DFT results

formula, space group, case, method, result
CdSc₂Se₄, "P4̄2m, No. 111", -, GGA-PBE, εs 10.3
In2ScGaZn2O8, Pm, -, GGA-PBEsol, average nearest-neighbor distance around Ga (CN = 5) 1.933 Å; average nearest-neighbor distance around Sc (CN = 5) 2.020 Å
ordered Sn₀.₁Si₀.₉, "Cm, No. 8", "point defect Sn_Si[0] (site 1 of 9), 30-atom cell, Si-rich", r²SCAN, defect formation energy -0.33 eV
MoPt, -, "(100) film, about 11 Å thick ({0001} on the underlying hexagonal axes), with Co for the outermost Mo", GGA-PBE, mean NN distance 2.648 Å; thickness excluding van der Waals radii 8.831 Å; nearest-neighbor distance between a substituted site and the rest of the film 2.590 Å